| Formula | Symmetry | System | Method | Longest Sb bond length in the first coordination shell [angstrom] |
|---|---|---|---|---|
| Ag3Sb | Pmmn | - | DFT (PBE) | 3.142 |
| SbNbO4 | Pna21 | -1% (001) biaxial strain | r2SCAN meta-GGA | 2.526 |